{"formula": "Sc2GeI2", "sg": "R-3m", "xc": "derived from AMSET without the carriers' screening of phonons (r²SCAN's bands fitted to HSE06's, with spin-orbit coupling), and from the phonons' Boltzmann equation (r²SCAN+rVV10)", "figure of merit zT at 900 K and optimal hole doping, with κ_l scaled from its 300 K value": 0.291}
{"formula": "YWB4", "sg": "Pbam", "xc": "derived from AMSET without the carriers' screening of phonons (r²SCAN's bands fitted to HSE06's, with spin-orbit coupling), and from the phonons' Boltzmann equation (r²SCAN)", "figure of merit zT at 900 K and optimal hole doping, with κ_l scaled from its 300 K value": 0.384}
{"formula": "In4Sb2S9", "sg": "P-3c1", "xc": "derived from AMSET without the carriers' screening of phonons (r²SCAN's bands fitted to HSE06's, with spin-orbit coupling), and from the phonons' Boltzmann equation (r²SCAN)", "figure of merit zT at 900 K and optimal hole doping, with κ_l scaled from its 300 K value": 0.64}
{"formula": "Zn2MgP2", "sg": "P-3m1", "xc": "derived from AMSET without the carriers' screening of phonons (r²SCAN's bands fitted to HSE06's, with spin-orbit coupling), and from the phonons' Boltzmann equation (r²SCAN)", "figure of merit zT at 900 K and optimal hole doping, with κ_l scaled from its 300 K value": 1.017}
{"formula": "BeMgGe2As4", "sg": "I-4", "xc": "derived from AMSET without the carriers' screening of phonons (r²SCAN's bands fitted to HSE06's, with spin-orbit coupling), and from the phonons' Boltzmann equation (r²SCAN)", "figure of merit zT at 900 K and optimal hole doping, with κ_l scaled from its 300 K value": 0.487}
{"formula": "La2GeCl2", "sg": "R-3m", "case": "temperature: 300", "xc": "derived from AMSET without the carriers' screening of phonons (r²SCAN's bands fitted to HSE06's, with spin-orbit coupling), and from the phonons' Boltzmann equation (r²SCAN+rVV10)", "figure of merit zT at 900 K and optimal hole doping, with κ_l scaled from its 300 K value": 0.69}
{"formula": "Cd2CaO3", "sg": "Immm", "xc": "derived from AMSET without the carriers' screening of phonons (r²SCAN's bands fitted to HSE06's, with spin-orbit coupling), and from the phonons' Boltzmann equation (r²SCAN)", "figure of merit zT at 900 K and optimal hole doping, with κ_l scaled from its 300 K value": 0.406}
{"formula": "ZnMg2Te3", "sg": "Cc", "xc": "derived from AMSET without the carriers' screening of phonons (r²SCAN's bands fitted to HSE06's, with spin-orbit coupling), and from the phonons' Boltzmann equation (r²SCAN+rVV10)", "figure of merit zT at 900 K and optimal hole doping, with κ_l scaled from its 300 K value": 0.323}
{"formula": "chalcopyrite magnesium germanium phosphide", "xc": "derived from AMSET without the carriers' screening of phonons (r²SCAN's bands fitted to HSE06's, with spin-orbit coupling), and from the phonons' Boltzmann equation (r²SCAN+rVV10)", "figure of merit zT at 900 K and optimal hole doping, with κ_l scaled from its 300 K value": 0.269}
{"formula": "Cu2MgSiS4", "sg": "Pmn21", "xc": "derived from AMSET without the carriers' screening of phonons (r²SCAN's bands fitted to HSE06's, with spin-orbit coupling), and from the phonons' Boltzmann equation (r²SCAN)", "figure of merit zT at 900 K and optimal hole doping, with κ_l scaled from its 300 K value": 0.423}
{"formula": "In2Zn3Te6", "sg": "C2", "case": "temperature: 300", "xc": "derived from AMSET without the carriers' screening of phonons (r²SCAN's bands fitted to HSE06's, with spin-orbit coupling), and from the phonons' Boltzmann equation (r²SCAN+rVV10)", "figure of merit zT at 900 K and optimal hole doping, with κ_l scaled from its 300 K value": 0.748}
{"formula": "KBaSb", "sg": "P-62m", "xc": "derived from AMSET without the carriers' screening of phonons (r²SCAN's bands fitted to HSE06's, with spin-orbit coupling), and from the phonons' Boltzmann equation (r²SCAN+rVV10)", "figure of merit zT at 900 K and optimal hole doping, with κ_l scaled from its 300 K value": 0.446}